Computed values

formula & space group & functional & result \\
\hline
NpI$_2$Br$_2$ & No. 10 & r²SCAN+rVV10 shifted to the HSE06 gap & theoretical E$_{onset}$ − E$_g$ 0.18 eV; photon energy at which the direct absorption coefficient reaches 10 μm⁻¹ 2.14 eV; photovoltaic efficiency limit of a 0.5 μm film from direct optical transitions 23.1 % \\
Hf$_2$CP & No. 166 & DFT-r2SCAN & optical reflectivity R at 450 nm 37 %; optical reflectivity R at 550 nm 40 %; optical reflectivity R at 633 nm 38 %; optical reflectivity R at 650 nm 38 % \\